Simulation summary

1. gaseous InH, name: indium monohydride: ωB97M-V without VV10//ωB97X-D3(BJ) magnitude of the dipole moment 0.79 D
2. gaseous Sc(dmp)3, dmp: 3-dimethylaminopropyl: PBE0-D3(BJ) magnitude of the dipole moment 2.46 D, orbital energy of the HOMO -4.97 eV, calculated energy difference between the LUMO and the HOMO 4.67 eV, zero-point vibrational correction 1316.3 kJ mol⁻¹, S°(298 K) 669 J/(mol K), harmonic frequency of the mode with the highest IR intensity 2987 1/cm